Simulation summary

At the HSE06 level, a neutral Zr-on-Zn antisite in ZrMoZn4 in F-43m (24-atom cell) (remark: doubtful: the average over energy may be far from the value at the Fermi level itself, and can even change the other way) shows a density of states within about 0.4 eV of the Fermi level of 0.401 states/eV per atom.
According to r2SCAN, iron ruthenium phosphide (Fe3RuP4) in C2 has a volume of 12.0 Å³ per atom.
According to HISS, the (001) facet of sodium copper zirconium telluride (NaCuZrTe3) in Pnma (slab thickness = 5.4 Å) has a computed band gap of 1.53 eV.
According to r2SCAN, the (100) facet of ordered In0.4Ga0.6As0.4Sb0.6 in Imm2 (slab thickness = 8.6 Å) has an electron affinity of 4.08 eV.
At the r2SCAN level, the (010) facet of ordered PbS0.25Se0.75 in C2/m (slab thickness = 4.3 Å) shows a computed smallest direct gap of 1.968 eV.
According to MACE-MPA-0 (machine-learned potential), ruthenium substituting for iron in intermetallic VFeIrPt in Pmmm (1 in every 8 substituted) has a substitution energy of 0.01 eV.
At the r2SCAN level, the (100) facet of scandium zirconium oxide (Sc6Zr2O) in C2/m (slab thickness = 5.8 Å) shows a mean distance to the nearest neighbour of 2.590 Å, a distance between the film's outermost nuclei of 3.686 Å and a shortest distance between two atoms of 2.174 Å.
At the PBEsol level, a neutral tin vacancy (site 5 of 5) in intermetallic La3ScSn12 in P4/mmm (relative to the pure elements, supercell of 32 atoms) shows a formation energy of 0.71 eV.